Calculated properties

(101) surface of α-cristobalite SiO2 with a single-silanol density of 4.9 nm⁻², N atom (in C10H24MoN3; bonded to C and Mo; accepting an H bond from O; one of 2 alike) of the adsorbed product of the step O-H* + Mo(NtBu)2(NMe2)2 → O-Mo(NtBu)2(NMe2)* + HNMe2, surface coverage 0.61 nm⁻² by HSE06 ΔSCF on r2SCAN+rVV10 geometries (remark: not checked against measurements; the product may have lower forms) => core-level N 1s binding-energy shift (relative to N bonded to C and Mo in gaseous Mo(NtBu)2(NMe2)2) 0.70 eV